{"formula": "amorphous multicomponent oxide with In, Ga and Zn cations in a mole ratio of 1:1:2", "case": "In atom (with a share of the trapped electrons; neighbours O at 2.15, 2.25, 2.26, 2.26 and 2.47 Å; nearest metal Zn at 2.60 Å; 4.14 Å from the defect) at interstitial H (charge -1; as a hydroxyl; nearest metals Zn at 2.5 Å, Zn at 2.5 Å, Zn at 2.7 Å, Ga at 2.8 Å and In at 3.1 Å)", "xc": "r2SCAN meta-GGA", "remark": "a learned potential made the glass; it may ionize in a larger cell; metals trap two of the electrons, and in HSE06 such forms are almost never as stable as charge +1; includes a lasting rearrangement of the glass", "gain of s electrons in the atom's sphere (relative to the same atom without the defect)": 0.12}
{"formula": "amorphous multicomponent oxide with In, Ga and Zn cations in a mole ratio of 4:2:3", "case": "In atom (with a share of the trapped electrons; neighbours O at 2.21, 2.25, 2.25 and 2.35 Å; nearest metal In at 2.86 Å; 1.75 Å from the defect) at an O vacancy (charge 0; the missing O was bonded to 2 In and 1 Zn; nearest metals In at 1.8 Å, Zn at 2.0 Å, In at 2.1 Å, In at 3.5 Å and Ga at 3.5 Å)", "xc": "r2SCAN meta-GGA", "remark": "a learned potential made the glass", "gain of s electrons in the atom's sphere (relative to the same atom without the defect)": 0.16}
{"formula": "amorphous multicomponent oxide with In, Ga and Zn cations in a mole ratio of 1:2:1", "case": "Ga atom (with a share of the trapped electrons; neighbours O at 1.86, 1.98 and 1.99 Å; nearest metal Zn at 2.36 Å; 3.17 Å from the defect) at interstitial H (charge -1; as a hydroxyl; nearest metals Zn at 2.2 Å, Ga at 2.2 Å, In at 2.7 Å, Zn at 2.8 Å and Ga at 3.1 Å)", "xc": "r2SCAN meta-GGA", "remark": "a learned potential made the glass; metals trap two of the electrons, and in HSE06 such forms are almost never as stable as charge +1", "gain of s electrons in the atom's sphere (relative to the same atom without the defect)": 0.16}
{"formula": "amorphous Ga-Zn oxide (Ga:Zn = 1:5)", "case": "Zn atom (with a share of the trapped electrons; neighbours O at 1.94, 2.02 and 2.06 Å; nearest metal Zn at 2.38 Å; 2.4 Å from the defect) at interstitial H (charge -1; as a hydroxyl; nearest metals Zn at 2.3 Å, Zn at 2.3 Å, Zn at 2.4 Å, Zn at 2.4 Å and Zn at 2.5 Å)", "xc": "r2SCAN meta-GGA", "remark": "a learned potential made the glass; it may ionize in a larger cell; metals trap two of the electrons, and in HSE06 such forms are almost never as stable as charge +1; includes a lasting rearrangement of the glass", "gain of s electrons in the atom's sphere (relative to the same atom without the defect)": 0.07}
{"formula": "In-Zn-O in the amorphous phase (In:Zn at. ratio 5:1)", "case": "In atom (with a share of the trapped electrons; neighbours O at 2.17, 2.25, 2.30, 2.32 and 2.45 Å; nearest metal Zn at 2.79 Å; 3.53 Å from the defect) at interstitial H (charge -1; as a hydroxyl; nearest metals Zn at 2.4 Å, In at 2.6 Å, In at 2.6 Å, In at 2.7 Å and In at 2.9 Å)", "xc": "r2SCAN meta-GGA", "remark": "a learned potential made the glass; metals trap two of the electrons, and in HSE06 such forms are almost never as stable as charge +1; includes a lasting rearrangement of the glass", "gain of s electrons in the atom's sphere (relative to the same atom without the defect)": 0.11}
{"formula": "amorphous In-Ga oxide (In:Ga = 3:1)", "case": "In atom (with a share of the trapped electrons; neighbours O at 2.06, 2.10, 2.24 and 2.32 Å; nearest metal In at 2.66 Å; 5.21 Å from the defect) at interstitial H (charge -1; as a hydroxyl; nearest metals In at 2.5 Å, In at 2.5 Å, In at 2.8 Å, In at 3.0 Å and In at 3.3 Å)", "xc": "r2SCAN meta-GGA", "remark": "a learned potential made the glass; it may ionize in a larger cell; metals trap two of the electrons, and in HSE06 such forms are almost never as stable as charge +1; includes a lasting rearrangement of the glass", "gain of s electrons in the atom's sphere (relative to the same atom without the defect)": 0.10}
{"formula": "In-Zn-O in the amorphous phase (In:Zn at. ratio 2:1)", "case": "In atom (with a share of the trapped electrons; neighbours O at 2.13, 2.13 and 2.33 Å; H at 2.24 Å; nearest metal In at 2.73 Å; 1.71 Å from the defect) at an O vacancy holding one H (charge -1; as H on metal; the missing O was bonded to 3 In; nearest metals In at 1.7 Å, In at 2.3 Å, In at 2.5 Å, In at 3.0 Å and In at 3.0 Å)", "xc": "r2SCAN meta-GGA", "remark": "a learned potential made the glass; the structure isn't a minimum in HSE06; it may ionize in a larger cell; metals trap two of the electrons, and in HSE06 such forms are almost never as stable as charge +1", "gain of s electrons in the atom's sphere (relative to the same atom without the defect)": 0.15}
{"formula": "Ga-Zn-O in the amorphous phase (Ga:Zn at. ratio 1:1)", "case": "Ga atom (with a share of the trapped electrons; neighbours O at 1.83, 1.92 and 1.94 Å; nearest metal Zn at 2.35 Å; 3.32 Å from the defect) at interstitial H (charge -1; as a hydroxyl; nearest metals Zn at 2.5 Å, Ga at 2.6 Å, Ga at 2.6 Å, Zn at 2.7 Å and Zn at 2.9 Å)", "xc": "r2SCAN meta-GGA", "remark": "a learned potential made the glass; metals trap two of the electrons", "gain of s electrons in the atom's sphere (relative to the same atom without the defect)": 0.12}